Simulation summary

r²SCAN predicts that an O atom (bonded to 3 In; 3.84 Å from the defect) at interstitial H (charge +1; as a hydroxyl; nearest metals Ga at 2.6 Å, In at 2.8 Å, Ga at 2.9 Å, Zn at 3.0 Å and Zn at 3.4 Å) in amorphous InGaZnO4 of low density (4.75 g/cm³) (remark: such values missed their lab check; a learned potential made the glass) has a C_Q(¹⁷O) of 5.45 MHz and an asymmetry parameter η of the electric field gradient tensor of 0.46.